DFT results

| Crystal | System | Theory | Remark | Energy of mixing from Bi3SbSe6 and Bi3SbS6 as such sheets [meV/atom] |
|---|---|---|---|---|
| Bi6Sb2Se7S5 | sheet | DFT-r2SCAN | doubtful: it includes the strain energy of another functional's geometry | 5.130 |